formula & space group & case & theory & remark & result \\
\hline
BaMg3La2 & P4/mmm & - & PET-MAD-S 1.6 (machine-learned potential) & without LO-TO splitting & highest zone-center phonon frequency 195 cm⁻¹ \\
MnRe5Cd2Ge4 & Cmmm & - & optB86b-vdW & not the ground state; doubtful: it includes the strain energy of another functional's geometry & energy of mixing from Mn3CdGe2 and Re3CdGe2 in the P6/mmm structure -10.99 meV/atom \\
Ga6P4AsSb & No. 6 & Sb(P)⁰ center (site 1 of 4), 24-atom cell, chemical potentials of the pure elements & vdW-DF-C09 & doubtful: it includes the strain energy of another functional's geometry & formation energy 1.02 eV \\
Ta2NbC3 & P-3m1 & neutral C vacancy (site 3 of 3), 48-atom cell, from the pure elements & r²SCAN+SOC & doubtful & formation energy 0.69 eV \\
Al3GaP2Sb2 & No. 8 & - & HSE06 & - & calculated band gap 1.24 eV \\
MgCd3Zn2Te5Se & Cm & - & HSE06 & - & mean distance from Se to its 4 nearest neighbours 2.606 Å; mean distance from Te to its 4 nearest neighbours 2.777 Å \\
BiCd2AcO6 & No. 146 & N(O) center (site 1 of 2), substituted fraction x = 1/18 & r2SCAN & - & net spin moment of the cell 1 μB; largest spin moment on one atom 0.771 μB \\
MoNbS3Se & No. 6 & - & r2SCAN & doubtful: it includes the strain energy of another functional's geometry & formation energy -1.03 eV per atom \\